Calculated properties

crystal & symmetry & system & functional & remark & result \\
\hline
amorphous In-Ga-Zn-O (In:Ga:Zn = 4:1:1) & - & Zn atom (bonded to 4 O; 3.59 Å from the defect) at an O vacancy with one H 3.7 Å away (charge -1; as H on metal; the missing O was bonded to 4 In; the metals nearest to the vacant site are Ga at 1.7 Å, In at 1.7 Å, In at 1.8 Å, In at 3.2 Å and Zn at 3.6 Å) & LAK on r2SCAN geometries & such values missed their lab check; a learned potential made the glass; it may ionize in a larger cell; metals trap two of the electrons, and in HSE06 such forms are almost never as stable as charge +1 & quadrupole coupling C_Q of ⁶⁷Zn -36.4 MHz \\
Cu & Fm-3m & cleavage through a sheet of Sn on Cu sites in the (111) plane, 9.04 Sn per nm² or 1 per 2 primitive cells of the plane, neutral cell, cut between atomic planes 2.06 Å apart & DFT-r2SCAN & not checked against measurements; the guests by themselves already part the crystal & relaxed work of separation (both faces together) 1.292 J/m² \\
cubic yttrium sesquioxide & Ia$\bar{3}$, cubic & Ge-Si pair (Ge$_\text{Y}$–Si$_\text{Y}$), C1-symmetric defect with net charge 0 & HSE06 at r2SCAN's lattice & - & mean distance from Si to 4 O neighbours (for the defect's Si) 1.676 Å \\
hydroxylated m-HfO$_{2}$($\bar{1}$11) (2.3 terminal OH and 2.3 μ-OH per nm²) & - & band of the bend of CH bonded to two C and Hf (mixed with the bend of OH bonded to two Hf; the 6th highest in wavenumber of 6 such; 7 modes per cell) at the reacting site after the step O-H* + HfCp2Cl2 → O-Hf(C5H5)2Cl* + HCl, computational cell 1.3 nm² in area & rev-vdW-DF2 & not checked against measurements; the product may have lower forms & infrared intensity (per cell, field normal to the surface) 100 km/mol \\
rhodium monosilicide & Pnma, orthorhombic & Nb dissolved, chemical potentials bounded by the elemental phases or spontaneous vacancy formation, competing compounds not considered & PBEsol on r2SCAN geometries & the same calculation in r2SCAN missed its lab check; may not be converged with the cell's size; this route is in doubt & equilibrium activation energy of diffusion by Rh vacancies, from its most stable site (Rh-rich) 6.39 eV; equilibrium activation energy of diffusion by Rh vacancies, from its most stable site (Si-rich) 3.53 eV \\
cobalt monosilicide & P2$_{1}$3, cubic & B20 structure, shear on the (001) plane in the [010] direction, all other stress components relaxed to zero & DFT-r2SCAN & - & shear modulus (at small strain) 136 GPa \\
Ru(10$\bar{1}$0) slab, initially bare, with Br surface coverage of 4.4 atoms per square nanometre & - & periodic surface cell, 0.92 nm² in area & rev-vdW-DF2//r2SCAN+rVV10 & r2SCAN+rVV10 missed its lab check on level shifts; r2SCAN+rVV10's magnetism here may be an artefact & work function 5.22 eV; change in work function from the unmodified surface 0.21 eV \\
wurtzite aluminium nitride & - & C-Zr pair (C$_\text{N}$–Zr$_\text{Al}$), charge -1, spin 1/2, about Cs symmetry, nucleus: N with 4 Al at 1.89 to 1.91 Å, 3.52 Å from the atom with the most spin & r2SCAN on HSE06 geometries & rough, as it's sensitive to the k-mesh; in a test radical the isotropic part was over 25% off the all-electron value & isotropic ¹⁴N hyperfine coupling a 6.59 MHz; axial ¹⁴N hyperfine coupling b (A∥ = a + 2b) 0.35 MHz \\
the gas-phase dissociative ionization e⁻ + WCl5(py) → WCl5 + pyridine⁺ + 2 e⁻ & - & py: pyridine & r2SCAN-D4//ωB97X-D3(BJ) & not checked against measurements & thermochemical threshold energy at 0 K 10.10 eV \\
hafnium zirconate & Pc, monoclinic & La-W pair (La$_\text{Zr}$–W$_\text{Hf}$), polar orthorhombic phase, Hf and Zr in alternate (001) planes, charge -2, spin 3/2, about C1 symmetry, nucleus: O with 1 Hf at 2.05 Å, 1 W at 2.11 Å, 1 Zr at 2.18 Å and 1 La at 2.83 Å, 2.11 Å from the atom with the most spin & DFT-HSE06 & - & principal ¹⁷O hyperfine value (smallest in size) -1.25 MHz; principal ¹⁷O hyperfine value (middle in size) 3.00 MHz; principal ¹⁷O hyperfine value (largest in size) -4.73 MHz; core-polarization part of the isotropic ¹⁷O hyperfine coupling 1.74 MHz \\
Ge(110) with a single hydrogen atom chemisorbed on each first-layer germanium atom & - & etch step (*Ge)(*GeH)2Ge• + CCl4(g) → (*Ge)(*GeH)2GeCl + CCl3(g) (the dangling bond taking Cl from CCl4), simulation box with 1.36 nm² in-plane area & transition-state theory on RPBE//r2SCAN+rVV10 & r2SCAN+rVV10 missed its lab check on barriers; semilocal DFT tends to lower or remove radicals' barriers & log10 of the rate of crossing the barrier in s⁻¹ (from the gas at 1 Torr, per free site, 25 °C) -3.0; log10 of the rate of crossing the barrier in s⁻¹ (from the gas at 1 Torr, per free site, 250 °C) -0.9; log10 of the rate of crossing the barrier in s⁻¹ (from the gas at 1 Torr, per free site, 600 °C) 0.5 \\
Sc-for-Al substitution at the Al$_{3}$Sc(111)‖w-AlN(000$\bar{1}$) (N-terminated) coincidence interface & - & one antisite atom per 1.16 nm², 4:13 coincidence of surface cells, 13.9° rotation, AlN strained by 3.2% and 3.2% & DFT-PBEsol & not checked against measurements; an idealized interface, with no sites tried inside the AlN & segregation energy from a substitutional site in bulk Al3Sc (negative if bound) (most stable site) -1.44 eV \\
the gas-phase dissociative electron attachment e⁻ + MoO2Cl2(thf) → MoO2Cl(thf)⁻ (as loosely held pieces) + Cl & - & thf: tetrahydrofuran & B2GP-PLYP-D3(BJ)//ωB97X-D3(BJ) & not checked against measurements; a ground state's spin is unsure & thermochemical threshold energy at 0 K 2.40 eV \\
Cl diffusion along the Cu(111)/O-terminated α-quartz SiO$_{2}$(0001) coincidence interface & - & lattices matched 4:1 by surface cells, in-plane rotation 0°, SiO$_{2}$ lattice strained to fit by 2.8% and 2.8% & DFT-PBEsol & the same calculation in r2SCAN missed its lab check; an idealized interface & migration barrier of the pair of substitutional Cl and a vacancy on Cu sites (along [-101]) 1.67 eV; migration barrier of the pair of substitutional Cl and a vacancy on Cu sites (along [1-21]) 1.67 eV \\
an extra Ni atom in amorphous SiOCN with 11% H & - & charge -1, mean over cells' lowest sites & DFT-r2SCAN & this method missed its lab check; the glass is a bond-switching model & distance from Ni to its nearest atom 1.84 Å \\
Bi atom dissolved interstitially in amorphous Ni$_{50}$Zr$_{50}$ & - & relaxation started from the biggest holes in the network, averaged over sites & DFT-r2SCAN & this method missed its lab check; a learned potential made the glass; single hops understate the barrier to diffusion & barrier of the easiest single hop 1.22 eV \\
insertion reaction RuCl4 + SiCl2 → Ru(SiCl3)Cl3 in the gas phase & - & - & ωB97X-D3(BJ) & - & Ru-Cl distance (broken bond, in the product) 3.52 Å; Ru-Cl Mayer bond order (broken bond, in the product) 0.05; Ru-Si distance (new bond in the product) 2.26 Å; Ru-Si Mayer bond order (new bond in the product) 1.07; Si-Cl distance (new bond in the product) 2.03 Å; Si-Cl Mayer bond order (new bond in the product) 1.21 \\
HfO2/SiO2 on Si0.75Ge0.25(001) strained to Si & - & Hf atom (bonded to 6 O at 1.98 to 2.35 Å; 3.7 Å into the amorphous HfO2 from the SiO2/HfO2 interface nearest the channel's lower face) in a stack & r2SCAN ΔSCF on HSE06 geometries & atoms' shifts narrowly missed their lab check; one small model of the interface; the alloy is an ordered stand-in; a final state kept from drawing electrons into an empty level; the frozen core made Hf's shifts 21% too large in test molecules & core-level Hf 4f binding-energy shift (relative to the mean line inside the amorphous HfO2) -0.23 eV \\
clean β-Ga$_{2}$O$_{3}$ (010) surface & - & ordered monolayer of the thiol C12H26S (R-SH → RS* + H*, R = dodecyl, H* on a surface anion), 1.46 molecules/nm², 1 per cell & optB88-vdW on rev-vdW-DF2 geometries & not checked against measurements; the uncoated surface has a lower, rebuilt form & reaction energy per molecule (from the uncoated surface and the gas, negative if favourable) -4.12 eV \\
substitutional zirconium on an tungsten site in a-W$_{36}$Si$_{14}$N$_{50}$ & - & averaged over sites & RPBE on r2SCAN geometries & not checked against measurements; a learned potential made the glass; sites were chosen for an easy hop of the host's atom & barrier to hop into a neighbouring W vacancy 1.23 eV \\
gaseous Hf(CF3)(NMe2)3 & - & name: tris(dimethylamido)(trifluoromethyl)hafnium & G0W0@ωB97X-D3(BJ)//ωB97X-D3(BJ) & not checked against measurements & binding energy of occupied level 1 (counted from the highest, with levels of like energy grouped) 8.7 eV; binding energy of occupied level 2 (counted from the highest, with levels of like energy grouped) 8.8 eV; binding energy of occupied level 3 (counted from the highest, with levels of like energy grouped) 10.1 eV; binding energy of occupied level 4 (counted from the highest, with levels of like energy grouped) 11.5 eV; binding energy of occupied level 5 (counted from the highest, with levels of like energy grouped) 13.2 eV; binding energy of occupied level 6 (counted from the highest, with levels of like energy grouped) 13.4 eV \\
Zn adatom on a free-standing 1T-TiS$_{2}$ monolayer containing a single top-layer S vacancy & - & adsorbed from above, 47-atom sheet supercell & r2SCAN+rVV10 & - & work function (on the atom's side) 5.46 eV \\
Ru2Al3 & I4/mmm & W migration by the vacancy mechanism, on Al's site, paired with a vacancy of Al & DFT-r2SCAN & this method missed its lab check & activation energy of diffusion at a fixed vacancy concentration 1.49 eV \\
triniobium aluminide & Pm$\bar{3}$n, cubic & unsupported 0.49-nm-thick nanosheet with (111) faces, made, thickness 7 atomic layers, two Al-terminated surfaces, T = 300 K, I ∥ [10$\bar{1}$] & PBEsol on rescaled r2SCAN geometries & not checked against measurements; very sensitive to the Fermi level & ballistic conductance per width (Fermi level shifted by -0.2 eV) 3.95 G₀/nm; ballistic conductance per width (Fermi level shifted by -0.1 eV) 4.22 G₀/nm; ballistic conductance per width (Fermi level shifted by +0.1 eV) 2.21 G₀/nm; ballistic conductance per width (Fermi level shifted by +0.2 eV) 2.63 G₀/nm \\
bare InAs(110) & - & surface As atom (bonded to H and 3 In; 0.4 Å below the adsorbate-free surface's top heavy atom) beside the adsorbed product of the step NH3 → NH2* + H* (NH3 dissociates at a bond to H), coverage 0.64 per nm² & r2SCAN ΔSCF on r2SCAN+rVV10 geometries & its lab check passed, but had no case like this; its calibration, in a metal, may not carry over; the product may have lower forms & core-level As 3d5/2 binding energy (from the vacuum level of the adsorbate-free surface, calibrated to one measured line) 45.93 eV \\
reaction Zr(CH3)2(Cp)* → Zr(CH3)(Cp)* + CH3* on Si-terminated ZrSi2(021) (axes c < a < b) & - & - & harmonic transition-state theory on RPBE//rev-vdW-DF2 & - & log10 of the forward rate constant in s⁻¹ (200 °C) 7.8; log10 of the forward rate constant in s⁻¹ (300 °C) 8.5; log10 of the forward rate constant in s⁻¹ (400 °C) 8.9; log10 of the backward rate constant in s⁻¹ (300 °C, per site at unit coverages) 0.5 \\
the reaction Rh(CH2CHCHCH2)(Cp)* → Rh(cyclo[CCHCHCHCH])(CH2CHCHCH2)* + H* on Rh(111) precovered with 12.7 H per nm² & - & 1.57 nm² cell & r2SCAN+rVV10//rev-vdW-DF2 & the same calculation in rev-vdW-DF2 missed its lab check on clean surfaces' barriers; an adsorbate's ring lies on the surface, and has nearly left its metal; an adsorbed state may be short-lived; the barrier may be too high, as the path starts above the reactants' lowest state; the slab's lower magnetic state isn't used & activation barrier from the adsorbed reactant 1.59 eV \\
zinc-blende ZnSe & - & substitutional B on the Se site, q = -1, S = 2/2, without phonon–carrier scattering, n$_{def}$ = 1×10²⁰ cm⁻³ & r2SCAN + T-matrix and Boltzmann transport & this method missed its lab check on dopants that give free carriers; the defect's scattering is probably a little low; leaves out scattering by the defect's spin or reorientation & mean phonon-defect scattering rate (0.5 THz) 0.050 ns⁻¹; mean phonon-defect scattering rate (1 THz) 0.89 ns⁻¹; mean phonon-defect scattering rate (1.5 THz) 7.6 ns⁻¹; mean phonon-defect scattering rate (2 THz) 41 ns⁻¹; mean phonon-defect scattering rate (3 THz) 60 ns⁻¹ \\
ZnO (P63mc) with Ge on 2.08% of the Zn sites (8.8×10²⁰ cm⁻³) & - & periodic array of neutral dopants, at the undoped r2SCAN lattice, site symmetry 3m, no spin-orbit coupling & HSE06 on r2SCAN geometries & not checked against measurements; the Fermi level is uncertain & Fermi level above the conduction band edge 1.512 eV \\
single In adatom at a square-microfacet (A-type) step on the Zn(0001) surface & - & - & r2SCAN+rVV10 & - & distance to the nearest Zn atom (at the step's foot) 2.77 Å; Bader charge (at the step's foot) 0.20 e; magnitude of its Hirshfeld spin moment (at the step's foot) 0.00 μB \\
reaction Ni(Me-amd)2* → Ni(CH3NC(CH3)NCH2)(Me-amd)* + H* on Ni(111) & - & Me-amd: N,N'-dimethylacetamidinate & RPBE//rev-vdW-DF2 & - & energy of the transition state relative to the gas-phase reactant 1.04 eV \\
Ti2AlN & P63/mmc & interstitial O, under 1 bar each of H2O and H2, if no compound forms & r2SCAN+rVV10 on rescaled r2SCAN geometries & not checked against measurements; beyond the dilute limit, so only a formal value & log10 of the solubility in O atoms per host atom (100 °C) 18.8; log10 of the solubility in O atoms per host atom (400 °C) 9.2; log10 of the solubility in O atoms per host atom (800 °C) 5.0 \\